DFT results

[r2SCAN+rVV10] Pt₃IrTe₈ (space group C2/m, No. 12): Im ε_inter at ħω = 3 eV = 13, Im ε_inter at ħω = 5 eV = 6.8
[r2SCAN+rVV10] Cs₂AmBr₆ (space group P3̄m1, No. 164): fully spin-polarised energy range at the top of the valence band = 0.49 eV, CBM offset between the two spin channels = 2.54 eV
[r²SCAN] CaNiAl (space group Pbcm): cell volume per atom = 19.1 Å3/atom
[r2SCAN+U] ordered K₀.₂₅Li₀.₇₅NiF₃ (space group Im3̄, No. 204): E_above_hull = 26 meV/atom, mass per unit volume = 4.05 g/cc
[r²SCAN] CaAu₆In (space group Amm2, No. 38): optical reflectivity R at 450 nm = 59 %, optical reflectivity R at 550 nm = 77 %, optical reflectivity R at 633 nm = 81 %, optical reflectivity R at 650 nm = 82 %
[r²SCAN] Cd2Si2AsP3 (space group C2): B/G = 1.96, longitudinal sound velocity v_L = 5.59 km/s, v_t = 3.08 km/s, average speed of sound = 3.43 km/s, Debye temp. = 365 K, minimum lattice thermal conductivity κ_min = 0.84 W/mK
[r2SCAN+U shifted to the HSE06 gap] BiVO₃ (space group P2₁/c, No. 14): computed optical absorption onset relative to E_g = 0.27 eV, photon energy hν at the 10 per micron onset of direct absorption = 2.94 eV, α_dir(589 nm) = 0.00 per μm, maximum theoretical PV efficiency for a 0.5-micrometer-thick absorber (direct absorption only) = 6.8 %
[r²SCAN] CaCoZn₂Ga (space group P4/mmm, No. 123): CIELAB lightness L* = 76, CIELAB a* (+ red, − green) = 0.00, b* = 3, CIELAB chroma C* = 3
[r2SCAN+rVV10] Rb₂Np₂S₅ (space group Cmce, No. 64), 237Np nuclear gamma resonance (NGR) spectrum: neptunium isomer shift referenced to NpAl₂ = 1 mm/s
[r2SCAN with spin–orbit coupling] Mn₃Co₈Si₅ (space group Pm3̄m, No. 221): orbital moment per Mn atom (M ∥ a) = 0.011 μ_B, orbital moment per Co atom (M ∥ a) = 0.019 μ_B
[r2SCAN+rVV10 shifted to the HSE06 gap] Cs₂TlIrCl₆ (space group Fm3̄m, No. 225): photon energy hν at the 10 per micron onset of direct absorption = 4.08 eV, α_dir(589 nm) = 0.00 per μm, maximum theoretical PV efficiency for a 0.5-micrometer-thick absorber (direct absorption only) = 1.7 %
[r²SCAN] HfMn4Al8 (space group I4/mmm): total magnetic moment per atom = 0.73 μB/atom